PET-OMat-S (machine-learned potential) run on scheelite-type barium molybdate(VI) [I4_1/a], biaxially strained by +1.5% in the (001) plane, cell otherwise fixed finished: energy relative to the unstrained cell = 3.052 meV/atom, mean in-plane stress, positive in tension = 1.796 GPa
EAM (force field) run on rhombohedral Al3CoTa2 [R-3m], -0.5% uniaxial deformation along [11-20] (remark: doubtful: it relaxed to a cell whose proportions differ from the given one's by over 8%) finished: energy relative to the unstrained cell = 0.124 meV/atom, uniaxial stress, positive in tension = -0.492 GPa